Calculated properties

Calculations on interstitial Ir (Ir_i) in corundum (Al2O3) (net spin 1 μB at charge 0 and 0 μB at charge -1, in a metastable form at charge 0) with HISS + one-dimensional multiphonon theory with HSE06 coupling (remark: one charge is never the lowest (negative U); such values missed their lab check badly, and real capture can be far faster) yield a direct multiphonon capture cross-section at 300 K (electron capture at charge 0) of 9.3e-22 cm².
With HSE06 + one-dimensional multiphonon theory, we obtain for interstitial B (B_i) in Si-I (net spin 1 μB at charge 0 and 0 μB at charge -1) (remark: one charge is never the lowest (negative U); from an extrapolated curve; such values missed their lab check badly, and real capture can be far faster) a direct multiphonon capture cross-section at 300 K (electron capture at charge 0) of 1.7e-14 cm², a direct multiphonon capture cross-section at 150 K (electron capture at charge 0) of 2.1e-14 cm², a direct multiphonon capture cross-section at 450 K (electron capture at charge 0) of 1.4e-14 cm², a direct multiphonon capture coefficient at 300 K (electron capture at charge 0) of 3.5e-07 cm³/s and an activation energy of the capture cross-section near 300 K (electron capture at charge 0) of -0.01 eV.
With HSE06 + one-dimensional multiphonon theory, we obtain for an oxygen divacancy (VO–VO) in monoclinic Ga2O3 (on the O site with 3 Ga neighbours at a mean 1.91 Å and the O site with 3 Ga neighbours at a mean 1.87 Å, net spin 1 μB at charge +3 and 0 μB at charge +2, in a metastable form at charge +3) (remark: one charge is never the lowest (negative U); the pair isn't bound at some charges; from an extrapolated curve; other routes probably dominate; such values missed their lab check badly, and real capture can be far faster) a direct multiphonon capture cross-section at 300 K (electron capture at charge +3) of 2.7e-19 cm², a direct multiphonon capture cross-section at 150 K (electron capture at charge +3) of 9.6e-21 cm², a direct multiphonon capture cross-section at 450 K (electron capture at charge +3) of 4.3e-18 cm², a direct multiphonon capture coefficient at 300 K (electron capture at charge +3) of 6e-12 cm³/s and an activation energy of the capture cross-section near 300 K (electron capture at charge +3) of 0.16 eV.
Calculations on a pair made of a B-on-Si substitution and the Si vacancy (BSi–VSi) in 4H-SiC (on the hexagonal site of Si and the hexagonal site of Si, net spin 3 μB at charge -2 and 2 μB at charge -3, in a metastable form at charge -3) with r2SCAN + one-dimensional multiphonon theory with HSE06 coupling (remark: the spin is unsure; the pair isn't bound at some charges; such values missed their lab check badly, and real capture can be far faster) yield a direct multiphonon capture cross-section at 300 K (electron capture at charge -2) of 1.3e-19 cm².
With HISS + one-dimensional multiphonon theory with HSE06 coupling, we obtain for a Se-on-O substitution (SeO) in monoclinic HfO2 (space group #14) (on the O site with 3 Hf neighbours at a mean 2.08 Å, net spin 1 μB at charge +3 and 0 μB at charge +2) (remark: it has rearranged away from the named sites; one charge is never the lowest (negative U); the host also self-traps holes; other routes probably dominate; the repulsion is overstated; such values missed their lab check badly, and real capture can be far faster) a direct multiphonon capture cross-section at 300 K (hole capture at charge +2) of 2.3e-23 cm².
Calculations on interstitial Li (Li_i) in α-quartz SiO2 (net spin 1 μB at charge 0 and 0 μB at charge -1) with DD-r2SCAN + one-dimensional multiphonon theory with HSE06 coupling (remark: one charge is never the lowest (negative U); one vibration describes it poorly; such values missed their lab check badly, and real capture can be far faster) yield a direct multiphonon capture cross-section at 300 K (electron capture at charge 0) of 3.1e-14 cm².
Calculations on Pt on Ga's site in InGaZnO4 (space group P2/m) (with its cations ordered, net spin 1 μB at charge 0 and 0 μB at charge -1) with DD-r2SCAN + one-dimensional multiphonon theory with HSE06 coupling (remark: from an extrapolated curve; other routes probably dominate; such values missed their lab check badly, and real capture can be far faster) yield a direct multiphonon capture cross-section at 300 K (hole capture at charge -1) of 3.2e-22 cm².
Calculations on a Sb-on-Si substitution (SbSi) in β-Si3N4 (space group #176) (net spin 0 μB at charge +1 and 1 μB at charge 0) with HSE06 + one-dimensional multiphonon theory (remark: one charge is never the lowest (negative U); such values missed their lab check badly, and real capture can be far faster) yield a direct multiphonon capture cross-section at 300 K (hole capture at charge 0) of 4.3e-23 cm², a direct multiphonon capture cross-section at 150 K (hole capture at charge 0) of 9.9e-24 cm², a direct multiphonon capture cross-section at 450 K (hole capture at charge 0) of 2.7e-22 cm², a direct multiphonon capture coefficient at 300 K (hole capture at charge 0) of 5e-16 cm³/s and an activation energy of the capture cross-section near 300 K (hole capture at charge 0) of 0.09 eV.
With r2SCAN + one-dimensional multiphonon theory with HSE06 coupling, we obtain for a pair made of a Sn-on-Ga substitution and the Ga vacancy (SnGa–VGa) in hexagonal GaN (net spin 2 μB at charge 0 and 1 μB at charge -1) (remark: the carrier moves to other atoms on the way, and a lower barrier may exist; from an extrapolated curve; other routes probably dominate; such values missed their lab check badly, and real capture can be far faster) a direct multiphonon capture cross-section at 300 K (electron capture at charge 0) of 5.7e-24 cm².
Calculations on a vacancy of As in zinc-blende GaAs (space group F-43m) (net spin 0 μB at charge +3 and 1 μB at charge +2) with r2SCAN + one-dimensional multiphonon theory with HSE06 coupling (remark: one charge is never the lowest (negative U); one charge would lose its carrier to a band; depends on where the coupling is taken; such values missed their lab check badly, and real capture can be far faster) yield a direct multiphonon capture cross-section at 300 K (hole capture at charge +2) of 1.2e-20 cm².
With r2SCAN + one-dimensional multiphonon theory with HSE06 coupling, we obtain for a Ni-on-Si substitution (NiSi) in zincblende Si0.5Ge0.5 (space group #216) (an ordered alloy, net spin 1 μB at charge -1 and 2 μB at charge -2) (remark: the spin is unsure; the carrier changes its orbital on the way; other routes probably dominate; such values missed their lab check badly, and real capture can be far faster) a direct multiphonon capture cross-section at 300 K (electron capture at charge -1) of 5.8e-17 cm².